Computed values

Al8Mn4ScHf (space group P4/mmm, #123) by GGA-PBEsol => mixing enthalpy with respect to I4/mmm ScMn2Al4 and I4/mmm HfMn2Al4 2.884 meV atom⁻¹, polycrystalline shear modulus in the Voigt-Reuss-Hill approximation 79.62 GPa, VRH-averaged elastic modulus E 196.0 GPa, maximum zone-centre vibrational frequency of the computational cell 406.5 cm-1, Poisson's ratio (Hill) 0.231, longitudinal wave velocity of the polycrystalline aggregate 6.539 km s⁻¹